DFT results

Calculations on interstitial Mn in IrSi in Pnma with r²SCAN yield a QTAIM atomic charge q(Mn) of 0.50 e, a Mn site moment, m(Mn) of 2.57 μB, an Ω_rel of 14.7 Å^3, a shortest Mn-Si interatomic distance of 2.26 Å and a shortest Mn-Ir interatomic distance of 2.50 Å.
Calculations on a single Mn atom on unsupported monolayer hexagonal BN with one B vacancy at 4% equibiaxial tensile strain (relaxed adsorption geometry) with r2SCAN+rVV10 yield a Bader effective charge of Mn, positive for electron loss of 1.46 e, a Hirshfeld atomic spin moment, Mn of 3.63 μB, a total spin moment of the cell of 4 μB and a nearest-neighbor Mn–N distance of 1.82 Å.
Calculations on the point defect Mn_{Ta} in TaN in P-6m2 with r²SCAN yield a QTAIM atomic charge q(Mn) of 0.92 e, a Mn site moment, m(Mn) of 3.25 μB, an Ω_rel of -2.2 Å^3, a shortest Mn-N interatomic distance of 2.28 Å and a shortest Mn-Ta interatomic distance of 2.83 Å.
Calculations on the point defect Mn_{Ti} in Ti₂CN in I4₁/amd (atomically ordered alloy) with r²SCAN yield a QTAIM atomic charge q(Mn) of 1.34 e, a Mn site moment, m(Mn) of 3.20 μB, an Ω_rel of -0.5 Å^3, a shortest Mn-C interatomic distance of 2.08 Å and a shortest Mn-N interatomic distance of 2.20 Å.
Calculations on Mn migration by the interstitial mechanism in VN in P-6m2 with r²SCAN yield a Q_B(Mn, TS) from Bader charge analysis of 0.66 e, a local magnetic moment on Mn in the transition state of 0.48 μB, a relaxation volume ΔV_rel at the transition state of 16.5 Å^3, a nearest manganese-vanadium distance at the transition state of 1.73 Å and a nearest manganese-nitrogen distance at the transition state of 1.77 Å.
Calculations on an extra manganese atom in porous organosilicate glass (SiCOH) with a 2:3 methyl-to-Si ratio (charge state 0, ground-state site in each structural model, averaged over models) with r²SCAN (remark: the glass is a bond-switching model) yield a Bader effective charge of Mn, positive for electron loss of 1.20 e and a total spin moment of the cell of 5 μB.